According to HSE06 ΔSCF on r2SCAN geometries, substitutional Re on the Ga site in CuAu-I ordered In0.5Ga0.5As (In and Ga in alternate (001) planes (the real alloy is mostly random), charge 0, atom: As with 1 Re at 2.40 Å, 1 Ga at 2.51 Å and 2 In at 2.65 Å, 2.4 Å from the defect) (remark: such values missed their lab check; one k-point can split like atoms by about 0.3 eV) has a ΔEB(As 3d) relative to the perfect crystal of -0.07 eV.

At the LAK on r2SCAN geometries level, cubic In2O3 (space group Ia-3) in which Br replaces 2.08% of the O atoms (9.5×10²⁰ cm⁻³) (periodically repeated neutral dopants, lattice constants fixed at the undoped r2SCAN values, no SOC) (remark: not checked against measurements) shows a VBM energy of the doped crystal relative to the pristine VBM, after alignment at the host cores of -0.032 eV, a Bloch spectral weight of the VB edge of 96 %, a Br character of the VBM of 1.3 %, a dopant-induced CB edge shift (host-core reference) of 0.004 eV, an unfolded spectral weight of the conduction band minimum of 98 % and an atom-projected weight of Br at the conduction band edge EC of 0.9 %.

At the binary-encounter-Bethe (BEB) theory on G0W0 levels//ωB97X-D3(BJ) level, gaseous Ir(acac)2 (name: bis(acetylacetonato)iridium) (remark: not checked against measurements) shows an electron-impact ionisation rate coefficient for Maxwellian electrons at kT = 2 eV of 2.2e-15 m³/s, an electron-impact ionisation rate coefficient for Maxwellian electrons at kT = 3 eV of 1.3e-14 m³/s, an electron-impact ionisation rate coefficient for Maxwellian electrons at kT = 5 eV of 6.6e-14 m³/s and an electron-impact ionisation rate coefficient for Maxwellian electrons at kT = 10 eV of 3e-13 m³/s.

At the r²SCAN level, a Zn atom (neighbours O at 1.96, 2.01, 2.02 and 2.03 Å; nearest metal Zn at 2.80 Å; 1.61 Å from the defect) at an O vacancy (charge +2; the missing O was bonded to 2 Ga and 1 Zn; nearest metals Zn at 1.6 Å, Ga at 2.2 Å, Ga at 2.6 Å, Zn at 3.2 Å and Ga at 3.3 Å) in amorphous Ga-Zn oxide (Ga:Zn = 1:1) (remark: such values missed their lab check; a learned potential made the glass; includes a lasting rearrangement of the glass) shows a ⁶⁷Zn C_Q of -16.4 MHz and a quadrupolar asymmetry parameter ηQ of 0.55.

According to r2SCAN ΔSCF on HSE06 geometries, an N atom (bonded to 2 Si at 1.72 to 1.77 Å and 1 Ga at 1.96 Å; 0.0 Å from the defect's centre; 1.3 Å into the amorphous Si3N4 from the interface at the metal face (0001) of Al0.25Ga0.75N) at an N dangling bond (backed by two Si and one Ga) (charge -1; 1.3 Å into the amorphous Si3N4 from the interface at the metal face (0001) of Al0.25Ga0.75N) in a stack of Si3N4/Al0.25Ga0.75N (polar faces) (remark: atoms' shifts narrowly missed their lab check; one small model of the interface; includes this model's interface dipole) has a N 1s CLS vs. the mean BE in the defect-free Al0.25Ga0.75N interior of -0.70 eV.

According to r2SCAN+rVV10, the band of the O-H stretch of hydrogen-bonded OH bonded to Si (2 modes per cell) at the reacting site before the step Hf-O-H* + ZnEt2 → Hf-O-ZnEt* + C2H6 (earlier: HfCl4 binds at O-H and loses Cl as HCl, then H2O replaces the grafted group's Cl with OH, releasing HCl (three times)) on α-cristobalite SiO2(101) surface with 4.9 single silanol groups per nm² (1.6 nm² per periodic cell) (remark: not checked against measurements) has a surface-normal component of the infrared intensity per cell of 440 km/mol.

At the r2SCAN+rVV10//rev-vdW-DF2 level, the elementary step Rh(MeNC(Me)NMe)(CO)2* → Rh(CH3NC(CH3)NCH2)(CO)2* + H* on an Si-precovered (10.2 nm⁻²) Rh(111) slab (1.57 nm² cell, Me-amd: N,N'-dimethylacetamidinate) (remark: the same calculation in rev-vdW-DF2 missed its lab check on clean surfaces' barriers; the surface itself rearranges; the slab's lower magnetic state isn't used) shows an Ea from the adsorbed reactant of 1.58 eV.

At the rev-vdW-DF2//r2SCAN+rVV10 level, the reaction GeCl4(g) → GeCl3* + Cl* (dissociative adsorption) at the two atoms of one dimer (bare Ge and bare Ge) on H-terminated Ge(001)-(2×1) except at the reaction site (in-plane supercell area 2.56 nm²) (remark: not checked against measurements) shows an adsorption energy before reaction, E(adsorbed) − E(separated) of -0.43 eV and a reaction energy with the separated reactants as the zero of energy, to the product of -2.22 eV.

According to PW6B95-D3(BJ)//ωB97X-D3(BJ), the gas-phase reaction Ru(C2H5)Cp(CO)2 + Si(NH2)4 → Ru(C2H5)(NH2)(CO)2 + Si(NH2)3(cyclo[CHCHCHCHCH]) (second reactant: a molecular model of an amino group; surface modeled: silicon nitride) (remark: not checked against measurements; another of the model's groups binds in the highest saddle, which may lie too low) has a relative enthalpy ΔH of the singlet TS in step 2 of 2 at 298 K (separated reactants as zero) of 153.0 kJ/mol.

According to r²SCAN, an O atom (bonded to 3 In; 2.90 Å from the defect) at interstitial H (charge -1; as H on metal; nearest metals In at 1.9 Å, In at 1.9 Å, In at 3.2 Å, In at 3.2 Å and In at 3.5 Å) in indium zinc oxide (amorphous, 5 In per 1 Zn) (remark: not checked against measurements; a learned potential made the glass; usually not the lowest form at this charge; includes a lasting rearrangement of the glass; without the cell's charged background, about 0.2 eV higher per unit of positive charge; with the core hole its sign may differ) has an initial-state chemical shift of the O 1s binding energy from its mean in the defect-free film of -0.17 eV and an initial-state contribution to the O 1s binding energy shift, referenced to the same atom with no defect present of 0.19 eV.

At the binary-encounter-Bethe (BEB) theory on Hartree-Fock orbitals with an ωB97M-V threshold level, gaseous BPhCl2 (name: dichloro(phenyl)borane) (remark: not checked against measurements) shows a total ionisation cross section σ_ion for 70 eV electrons of 19.5 Å², a total ionisation cross section σ_ion for 100 eV electrons of 18.9 Å², a total ionisation cross section σ_ion for 200 eV electrons of 14.9 Å², a total ionisation cross section σ_ion for 500 eV electrons of 8.70 Å² and a total ionisation cross section σ_ion for 1000 eV electrons of 5.26 Å².

At the r2SCAN with a full core hole level, the O atom (of those within 4 Å) whose 1s level changes most at an O vacancy (charge +2) in amorphous In-Ga-Zn-O (In:Ga:Zn = 10:1:1) (remark: such values missed their lab check; a learned potential made the glass; some sites aren't minima in HSE06; some sites include a lasting rearrangement of the glass) shows an average shift in the center of gravity of the O K-edge absorption relative to the same atom without the defect (8 sites with 3 In and 1 Zn nearest neighbors) of -0.34 eV and a per-atom defect-induced shift of the O K-edge centroid, averaged over the 10 O sites coordinated by 4 In of -0.06 eV.

According to PBEsol on HSE06 geometries, substitutional Cl on the O site next to substitutional Y on the Al site in alpha-Al2O3 (charge 0, spin 1/2, about C1 symmetry, nucleus: Y with 8 O at 2.09 to 3.07 Å and 1 Cl at 2.44 Å, part of the defect and with the most spin) (remark: this charge is never the stable one) has a net unpaired spin inside the atomic Voronoi polyhedron of 0.247 electrons.

At the r²SCAN level, interstitial Li in amorphous TaC (largest interstitial voids as initial sites, relaxed, arithmetic mean over sites) (remark: not checked against measurements; a learned potential made the glass; the glass settled further at some sites; an estimate, as the glass settled further at some sites) shows a solution energy with bulk lithium as the reference state of -0.97 eV.

According to r2SCAN ΔSCF on r2SCAN+rVV10 geometries, a Co atom (bonded to 6 C, and to 3 Ir of the surface) of intact adsorbed CoCp2 on pristine iridium (111) substrate (coverage 0.98 × 10¹⁴ cm⁻²) (remark: its lab check passed, but had no case like this; partly dissociated, with a bond stretched by over 18%; may be in another magnetic state; its calibration, in a metal, may not carry over; less sure for a transition metal in a compound) has a binding energy of the Co 2p3/2 photoemission line (zero at the Fermi level, calibrated using one measured line) of 778.26 eV.

At the harmonic transition-state theory on optB88-vdW//rev-vdW-DF2 level, CF3C(O)CHC(CF2)OH* → CF2C(O)CHC(CF3)O* + H*, Al/Cu-terminated η2-CuAl(001), axes b < c < a (remark: the same calculation in rev-vdW-DF2 missed its lab check on barriers; the surface itself rearranges) shows a log10(kf/s⁻¹) at 200 °C of 6.9, a log10(kf/s⁻¹) at 300 °C of 8.0, a log10(kf/s⁻¹) at 400 °C of 8.8 and a log10 of the backward rate constant in site⁻¹ s⁻¹ at 300 °C and unit coverages of -1.4.